DFT results

[HSE06] Nb4TaSe2S2 in C2/m, neutral native sulfur interstitial, 27-atom cell: mean density of states in a window of roughly ±0.4 eV centred on E_F = 0.376 states/eV per atom
[HSE06] alpha-AuTi, silver substitutional on gold, 25% Ag: mean density of states in a window of roughly ±0.4 eV centred on E_F = 0.398 states/eV per atom
[HISS] Ga2Ba5Sb in Fmmm: mean density of states in a window of roughly ±0.4 eV centred on E_F = 0.728 states/eV per atom
[r²SCAN+SOC] MgCaSr14 in P4/mmm, neutral strontium vacancy (site 4 of 5), 32-atom cell: mean density of states in a window of roughly ±0.4 eV centred on E_F = 1.230 states/eV per atom
[PBEsol] Ga3CuPd4La2 in P-4m2: mean density of states in a window of roughly ±0.4 eV centred on E_F = 0.647 states/eV per atom
[HISS] Ti3Se4 in P6_3/m: mean density of states in a window of roughly ±0.4 eV centred on E_F = 0.290 states/eV per atom
[PBEsol] LaAgZn2 in Fm-3m, neutral La vacancy, 32-atom cell: mean density of states in a window of roughly ±0.4 eV centred on E_F = 0.560 states/eV per atom
[r²SCAN+SOC] Zr2Zn3Ga3 in Pmmm: mean density of states in a window of roughly ±0.4 eV centred on E_F = 0.245 states/eV per atom
[HSE06] Ti8N3O in C2/m: mean density of states in a window of roughly ±0.4 eV centred on E_F = 0.478 states/eV per atom
[r²SCAN+SOC] Ca2InGaN2 in P4mm, neutral H interstitial, 24-atom cell (remark: doubtful): mean density of states in a window of roughly ±0.4 eV centred on E_F = 0.090 states/eV per atom
[r²SCAN+SOC] In3Rh2La2 in C2/m: mean density of states in a window of roughly ±0.4 eV centred on E_F = 0.607 states/eV per atom
[HSE12s] Zn2Ni3Y in Cmmm, lanthanum substitutional on yttrium, 1 in 6: mean density of states in a window of roughly ±0.4 eV centred on E_F = 0.427 states/eV per atom
[PBEsol] YSi2 in P6/mmm, Cu substituting for Si, 1 in 16: mean density of states in a window of roughly ±0.4 eV centred on E_F = 0.459 states/eV per atom
[WC] WTiHf4 in Amm2: mean density of states in a window of roughly ±0.4 eV centred on E_F = 1.317 states/eV per atom, mixing energy relative to Ti5W and Hf5W in the Cmmm structure = 31.77 meV atom⁻¹
[PBEsol] AlCo2Si2 in P-3m1, arsenic substitutional on cobalt, 16.7% As: mean density of states in a window of roughly ±0.4 eV centred on E_F = 0.352 states/eV per atom
[LDA] Sb4Se3 in R-3m, tellurium substitutional on selenium (site 3 of 3), 16.7% Te: mean density of states in a window of roughly ±0.4 eV centred on E_F = 0.112 states/eV per atom
[HSE06] Mg2RuCoSb2 in C2/c, Fe substituting for Co, 1 in 4: mean density of states in a window of roughly ±0.4 eV centred on E_F = 0.260 states/eV per atom, spin polarisation near the Fermi level = 32.17 %, net spin magnetic moment per cell = 7.15 Bohr magnetons, largest single-site spin moment (m_max) = 3.184 Bohr magnetons
[WC] TiTa2V3C3 in P3m1, Mn substituting for V (site 1 of 3), 1 in 12: mean density of states in a window of roughly ±0.4 eV centred on E_F = 0.634 states/eV per atom, spin polarisation near the Fermi level = -3.32 %, net spin magnetic moment per cell = 1.437 Bohr magnetons, largest single-site spin moment (m_max) = 1.801 Bohr magnetons
[LDA] VLaN2 in P3_121: mean density of states in a window of roughly ±0.4 eV centred on E_F = 0.571 states/eV per atom
[PBEsol] PtNi3Co8W4 in I4/mmm: mean density of states in a window of roughly ±0.4 eV centred on E_F = 0.882 states/eV per atom, mixing energy relative to WCo2Pt and WCo2Ni in the P4/mmm structure = 3.286 meV atom⁻¹
[AM05] NiB4 in R-3m: mean density of states in a window of roughly ±0.4 eV centred on E_F = 0.184 states/eV per atom
[HSE06] In3RhMg2 in Pmma, neutral antisite magnesium on the indium sublattice (8-fold site), 24-atom cell: mean density of states in a window of roughly ±0.4 eV centred on E_F = 0.314 states/eV per atom
[PBEsol] WMo5N6 in R32, neutral Mo vacancy (site 1 of 3), 48-atom cell: mean density of states in a window of roughly ±0.4 eV centred on E_F = 0.488 states/eV per atom
[SCAN] Si4CGe3 in Pmm2, lead substitutional on silicon (site 8 of 8), 12.5% Pb: mean density of states in a window of roughly ±0.4 eV centred on E_F = 0.122 states/eV per atom
[HSE06] Y8Si3Te3Se in R-3m, neutral tellurium vacancy, 30-atom cell: mean density of states in a window of roughly ±0.4 eV centred on E_F = 0.372 states/eV per atom
[HSE12] LaYPd5Ga2 in P4/mmm: mean density of states in a window of roughly ±0.4 eV centred on E_F = 0.370 states/eV per atom
[LDA] PdHf4 in I4/mmm: mean density of states in a window of roughly ±0.4 eV centred on E_F = 1.022 states/eV per atom
[r2SCAN] Rh3CaO4 in Pm-3n, boron substitutional on oxygen, 1 in 16: mean density of states in a window of roughly ±0.4 eV centred on E_F = 0.775 states/eV per atom
[rSCAN] corundum-type V2O3 in R-3c: mean density of states in a window of roughly ±0.4 eV centred on E_F = 0.502 states/eV per atom, spin polarisation near the Fermi level = 99.13 %, largest single-site spin moment (m_max) = 1.893 Bohr magnetons [expt.: ordered moment 1.2 μB (for V)]
[PBEsol] In2PtSc in C2/m: mean density of states in a window of roughly ±0.4 eV centred on E_F = 0.548 states/eV per atom
[r2SCAN] Ir5Ru7 in P3m1, palladium substitutional on ruthenium (site 3 of 7), 3.57% Pd: mean density of states in a window of roughly ±0.4 eV centred on E_F = 0.881 states/eV per atom
[PBEsol] Al3Cu2CoZrSc2 in Amm2: mean density of states in a window of roughly ±0.4 eV centred on E_F = 0.864 states/eV per atom